Computed values

## gas-phase dissociation MeCHO⁺ → CH2CHO + H⁺, parent molecule: acetaldehyde
ωB97M-V//ωB97X-D3(BJ) results
remark: not checked against measurements
D(0 K): 7.41 eV

## gas-phase reaction SiF(NCO)⁻ → Si(NCO) + F⁻
ωB97M-V//ωB97X-D3(BJ) results
remark: not checked against measurements
D(0 K): 3.74 eV